Calculated properties

Fe<sub>9</sub>Ca<sub>2</sub>O<sub>13</sub> (C2/m); r²SCAN; formation energy: -1.81 eV per atom
quartz-type gallium(III) arsenate; r²SCAN; energy above hull: 0.0 meV/atom; cohesive energy: 4.50 eV/atom; density: 4.20 g/cm³ [lab value: density = 4.2 g/cm³ (hexagonal, calculated from X-ray cell)]
Ru<sub>3</sub>Ta (P-6m2), pair of Ru_Ta and Ta_Ru antisite defects, charge: 0; r²SCAN; energy to exchange two nearby atoms: -2.10 eV
Ca2NiO4 (I4/mmm), (001) surface, ending in O over Ca; r²SCAN; outer atoms move out from slab middle (O): 0.01 Å
mercury(II) selenide (HgSe) (Pnma); r2SCAN+rVV10; layer spacing in the crystal: 4.17 Å; shortest contact between layers: 3.27 Å
Al<sub>2</sub>Ca<sub>5</sub>P<sub>6</sub> (Pbam), v<sub>P</sub>, site 4h at 0.01 0.41 0.5; r2SCAN with HSE06 band edges (remark: further charges may be stable); unpaired electrons (charge +1): 0.00; unpaired electrons (charge 0): 1; unpaired electrons (charge -1): 0.00
Zn<sub>3</sub>V<sub>4</sub>P<sub>6</sub>O<sub>24</sub> (P-1); r2SCAN+U; net magnetic moment: 0.00 μB per atom
monoclinic tungstic oxide (P2<sub>1</sub>/c), v<sub>O</sub>, site 4e at 0.22 0.04 0.51, in the growth that favours it most; r2SCAN with HSE06 band edges (remark: further charges may be stable); formation energy with Fermi level at valence band top (charge +2): -4.13 eV; formation energy with Fermi level at valence band top (charge +1): -1.24 eV; formation energy with Fermi level at valence band top (charge 0): 1.66 eV
HgAg<sub>2</sub>GeTe<sub>2</sub>Se<sub>2</sub> (C2), v<sub>Te</sub>, in the growth that favours it most; r2SCAN+rVV10 with HSE06 band edges (remark: further charges may be stable); formation energy with Fermi level at valence band top (charge +2): 0.98 eV; formation energy with Fermi level at valence band top (charge +1): 1.41 eV; formation energy with Fermi level at valence band top (charge 0): 1.39 eV
AsS2 (P21), S vacancy, site 2a at 0.4 0.82 0.25, in the growth that favours it most; r2SCAN+rVV10 with HSE06 band edges (remark: further charges may be stable; From another starting structure this defect rearranged the whole cell, so a lower form exists, its energies are upper limits, and its levels may be wrong); formation energy with Fermi level at valence band top (charge 0): 0.20 eV; formation energy with Fermi level at valence band top (charge -2): 4.27 eV
GaMg<sub>2</sub>SbN<sub>4</sub> (Pmn2<sub>1</sub>), Mg<sub>Ga</sub>; DD-RSH-CAM (remark: further charges may be stable); transition level above valence band (0/-1): 1.03 eV; transition level below conduction band (0/-1): 2.19 eV
diamond cubic Si (Fd-3m), Al on Si's site next to Bi on Si's site; HSE06; binding energy (positive if they attract) (Al_Si(-1) + Bi_Si(+1) → Al_Si–Bi_Si(0)): 0.66 eV